Within r2SCAN+rVV10 with HSE06 band edges, single-layer BiOBr in contact with HfSiS (remark: this method failed a lab check: a barrier's change between two contacts, against spectra) is found to have a barrier height Φ_Bp of 3.151 eV.

the a-Hf0.6La0.4O1.31N0.33–GaN interface was studied in r2SCAN with hybrid band edges (remark: a learned potential made the glass), where its hole injection barrier equals -0.199 eV.

R-3m Bi(0001) on Fm-3m PbSe(111) was studied in r2SCAN+rVV10 with HSE06 band edges (remark: this method failed a lab check: a barrier's change between two metals on one substrate), where its barrier height Φ_Bp equals 0.25 eV.

amorphous Ga0.8Hf0.2O1.6 on 4H-SiC was studied in r2SCAN with hybrid band edges (remark: a learned potential made the glass), where its hole injection barrier equals 2.376 eV.

TmIn3(100) [Pm-3m]/Bi4Si3O12(100) [I-43d] was studied in r2SCAN+rVV10 with HSE06 band edges (remark: this method failed a lab check: a barrier's change between two metals on one substrate; 4f levels left out), where its barrier height Φ_Bp equals 2.58 eV.

Cu3Mo on an a-SiO2 substrate was studied in r2SCAN with HSE06 band edges (remark: a learned potential made the glass; doubtful), where its barrier height Φ_Bp equals 5.276 eV.

Ni on amorphous ZrO2 was studied in r2SCAN with HSE06 band edges (remark: a learned potential made the glass; doubtful), where its barrier height Φ_Bp equals 3.609 eV. Experiment gives Ni on ZrO2 (cubic) a Schottky barrier for holes of 3.76 eV (single crystal, (001) face, yttria-stabilised, about 0.5 monolayer Al at interface, XPS).

the a-Sr0.6Si0.4O1.02N0.25–GaN interface was studied in r2SCAN with hybrid band edges (remark: a learned potential made the glass), where its hole injection barrier equals -0.121 eV.

TiC(100) [Fm-3m]/TlI(010) [Cmcm] was studied in r2SCAN+rVV10 with HSE06 band edges (remark: this method failed a lab check: a barrier's change between two metals on one substrate), where its barrier height Φ_Bp equals 1.05 eV.

Within r2SCAN with HSE06 band edges, largely disordered Be3Mo on an a-Al2O3 substrate, interfacial oxygen 2 nm⁻² (remark: a learned potential made the glass; doubtful) is found to have a barrier height Φ_Bp of 4.301 eV.

Within r2SCAN with HSE06 band edges, Fe3Ti on an a-Al2O3 substrate (remark: a learned potential made the glass; doubtful) is found to have a barrier height Φ_Bp of 4.256 eV.

Within r2SCAN with HSE06 band edges, crystalline Rh on an a-HfSiO4 substrate (remark: a learned potential made the glass; doubtful) is found to have a barrier height Φ_Bp of 3.752 eV.